HISS + transition-state theory with a kT/h prefactor run on a Si dangling bond (backed by three C) near the interface of SiO2 on 4H-SiC(1-100), 0.3 Å into the 4H-SiC from interface 2, total charge 0, reaction: Si• + H2 → Si-H + H (remark: one path at one site in one model; the same calculation in HSE06 missed its lab check) finished: log10 of the zero-point-corrected forward rate per second (at 125 °C) = 5.1, log10 of the zero-point-corrected forward rate per second (at 400 °C) = 8.5
r²SCAN + transition-state theory with a kT/h prefactor run on non-defect Zn-O bond near the interface of a-In3GaZn2O8 covered by a-HfO2, 0.9 Å into the amorphous HfO2 from interface 1, total charge 0, reaction: among the atoms of Zn-O + HF, a step that breaks O-H and Hf-O and forms Zn-O, O-Hf and O-H (remark: one path at one site in one model; a more direct path may be much lower; more than one step, with one saddle converged; not checked against measurements) finished: log10 of the zero-point-corrected forward rate per second (at 125 °C) = -1.0, log10 of the zero-point-corrected forward rate per second (at 400 °C) = 4.9, log10 of the zero-point-corrected reverse rate per second (at 125 °C) = -7.9, log10 of the zero-point-corrected reverse rate per second (at 400 °C) = 0.9
r²SCAN + transition-state theory with a kT/h prefactor run on Si dangling bond back-bonded to three N atoms near the interface of Si3N4 on the polar faces of GaN, 5.1 Å into the amorphous Si3N4 from interface 2, the N face, (000-1), of GaN against Si3N4, total charge +1, reaction: Si-H + H on an anion → bare Si + H2 (remark: one path at one site in one model; the H2 is bound to the site; not checked against measurements) finished: log10 of the zero-point-corrected forward rate per second (at 125 °C) = -9.7, log10 of the zero-point-corrected forward rate per second (at 400 °C) = -0.2
HSE06 + transition-state theory with a kT/h prefactor run on regular Si-Si bond near the SiO2/Si(001) interface, 0.2 Å into the amorphous SiO2 from interface 2, total charge 0, reaction: Si-Si + H2 → Si-H + H-Si (remark: one path at one site in one model; a route with other bond changes is lower; not checked against measurements) finished: log10 of the zero-point-corrected forward rate per second (at 125 °C) = -18.2, log10 of the zero-point-corrected forward rate per second (at 400 °C) = -5.3, log10 of the zero-point-corrected reverse rate per second (at 125 °C) = -13.3, log10 of the zero-point-corrected reverse rate per second (at 400 °C) = -2.3